Computed values

Na2ZrSe3 [C2/m] by r²SCAN shifted to the HSE06 gap -> RI (λ = 589 nm, ⊥ ab plane) 2.75, n_b(589 nm) 3.06, n_a(589 nm) 3.11
Na2LiVBr6 [R3, No. 146] by r²SCAN+U+rVV10 shifted to the HSE06 gap -> refractive index at 589 nm (E ⊥ c) 1.98, refractive index for 589 nm light polarised parallel to the c-axis 2.01
YCrO3 [R-3c] by r²SCAN+U shifted to the HSE06 gap -> refractive index at 589 nm (E ⊥ c) 2.18, refractive index for 589 nm light polarised parallel to the c-axis 2.10
CsRbMnBr4 [P2_1/m, No. 11] by r²SCAN+U+rVV10 shifted to the HSE06 gap -> n_b(589 nm) 1.75, principal refractive index at 589 nm (37° from a) 1.75, principal index of refraction at λ = 589 nm with vibration direction 15° from c 1.76
YBiO2F2 [P-4m2, No. 115] by r²SCAN shifted to the HSE06 gap -> refractive index at 589 nm (E ⊥ c) 2.09, refractive index for 589 nm light polarised parallel to the c-axis 2.10
Mg4VO5 [I4/m, No. 87] by r²SCAN+U shifted to the HSE06 gap -> refractive index at 589 nm (E ⊥ c) 1.81, refractive index for 589 nm light polarised parallel to the c-axis 1.85
Ba8Bi4H2O [I4/mmm, No. 139] by r²SCAN shifted to the HSE06 gap with spin–orbit coupling -> refractive index at 589 nm (E ⊥ c) 3.53, refractive index for 589 nm light polarised parallel to the c-axis 3.81
FeAlCrO4 [C2/c, No. 15] by r²SCAN+U shifted to the HSE06 gap -> principal index of refraction at λ = 589 nm with vibration direction 27° from c 2.01, n_b(589 nm) 2.05, principal refractive index at 589 nm (17° from a) 2.09
YbMoO4Cl [P-1, No. 2] by r²SCAN shifted to the HSE06 gap -> principal refractive index at 589 nm (50° from b) 1.85, principal index of refraction at λ = 589 nm with vibration direction 11° from c 1.94, principal refractive index at 589 nm (34° from a) 1.97
RbIn2PaBr8 [P2/m] by r²SCAN+rVV10 shifted to the HSE06 gap -> principal index of refraction at λ = 589 nm with vibration direction 48° from c 1.84, n_b(589 nm) 2.14, principal refractive index at 589 nm (28° from a) 2.02
NaGeAs3 [P2_1/m, No. 11] by r²SCAN+rVV10 shifted to the HSE06 gap -> principal index of refraction at λ = 589 nm with vibration direction 27° from c 3.05, principal refractive index at 589 nm (41° from a) 3.82, n_b(589 nm) 4.07
C30H14F10 [P-1, No. 2] by r²SCAN+rVV10 shifted to the HSE06 gap -> principal refractive index at 589 nm (31° from b) 1.53, principal refractive index at 589 nm (34° from a) 2.00, principal index of refraction at λ = 589 nm with vibration direction 33° from c 6.10